First-principles data

Calculations on HfZr₂Ni₄As₄ (space group Pm) with DFT-HSE06 yield a computed band-gap energy of 0.00 eV.

With DFT-HSE06, we obtain for KMo₃O₆(PO₄)₂ (space group P2₁/m) a computed band-gap energy of 2.15 eV.

With DFT-r2SCAN, we obtain for SnPO₄ (space group C2/m) a computed band-gap energy of 3.73 eV.

With DFT-HSE06, we obtain for Cs₂NpPu₂S₆ (space group C2/m) a computed band-gap energy of 1.93 eV.

With DFT-r2SCAN, we obtain for LiNiP (space group Pnma) a computed band-gap energy of 0.00 eV.

With DFT-HSE06, we obtain for SrSc₄Si₅O₁₇ (space group P2₁/m) a computed band-gap energy of 6.48 eV.

With DFT-HSE06, we obtain for Rb₅GaCl₆ (space group C2/m) a computed band-gap energy of 5.24 eV.

Calculations on CuScZrS₄ (space group Imma) with DFT-HSE06 yield a computed band-gap energy of 0.75 eV.